Computed values

Be6P3N (space group Ia-3) was studied in HSE06 hybrid DFT, where its calculated band gap equals 1.28 eV.
beta-KSiH3 was studied in HSE06 hybrid DFT, where its calculated band gap equals 2.84 eV.
Within HSE06 hybrid DFT, Lu2BeO4 (space group I4/mmm) is found to have a calculated band gap of 3.56 eV.
Within r²SCAN+rVV10, V3Se5 (space group P-1) is found to have a calculated band gap of 0.00 eV.
Within HSE06 hybrid DFT, ordered Hg0.25Cd0.25Zn0.5Te (space group I-42m) is found to have a calculated band gap of 1.40 eV.
Within HSE06 hybrid DFT, Be15SiB2C6 (space group Imm2) is found to have a calculated band gap of 0.79 eV.
Within HSE06 hybrid DFT, Be2AsN3 (space group Cmc2_1) is found to have a calculated band gap of 5.09 eV.
Within r2SCAN meta-GGA, Cu2IrWRe2S8 (space group I-42m) is found to have a calculated band gap of 0.30 eV.